Calculated properties

A random alloy of Y0.5Bi0.5F3 in Pnma was studied in r2SCAN, where its heat of mixing equals 6.8 meV atom⁻¹, its alloy interaction parameter equals 0.109 eV per shared site, its calculated density equals 6.73 g/cc and its V/V_Vegard − 1 equals -0.1 %.